Calculations on the (010) surface of V5MnRu6 (space group Cmmm) (18.9 Å film) with WC (remark: not the ground state) yield a WF of 4.57 eV.

Calculations on a (0001)-oriented surface of hexagonal NiSe (space group P63/m) (5.6 Å film) with LDA yield a WF of 5.10 eV.

Calculations on a (100)-oriented surface of tetragonal Ni7Ge2Si (space group I4/mmm) (7.2 Å film) with PBEsol yield a WF of 4.65 eV.

With TASK, we obtain for a (110)-oriented slab of Al2NiTa (about 8 Å thick (on the ordered crystal's own axes), with Ge for the outermost Al) (remark: doubtful) a WF of 3.79 eV.